DFT results

A surface Mo atom (bonded to 10 Mo, and to O of the adsorbate; 0.4 Å above the adsorbate-free surface's top heavy atom) beside intact adsorbed MoO2Cl2 on adsorbate-free Mo(110) (θ = 0.89 nm⁻²) was studied in r2SCAN on r2SCAN+rVV10 geometries (remark: partly dissociated, with a bond stretched by over 18%; at best metastable, as a reacted form is lower), where its ground-state partial charge on Mo from Bader analysis equals 0.50 e and its Bader charge of Mo with the core hole (hole charge included) equals 0.06 e.